Simulation summary

Crystal	Space group	System	Method	Nearest-neighbor distance averaged over all atoms [Å]	Vertical distance between the film's topmost and bottommost nuclei [Å]	Shortest interatomic distance [Å]
rhombohedral GaAuTe2	R3m, rhombohedral	(11-20)-oriented surface, 4.5-Å-thick slab	DFT-PBE	2.624	3.437	2.614
tetragonal Pb2Rh	I4/mcm, tetragonal	(101)-oriented surface, 8.9-Å-thick slab	DFT-PBE	2.808	7.325	2.716